Computed values

According to DFT (r2SCAN), Ga at the Sn position (Ga(Sn)) (site 3 of 4) in tin silicide SnSi2 [Cm] (1 in 12) has a calculated gap between filled and empty levels of 0.000 eV.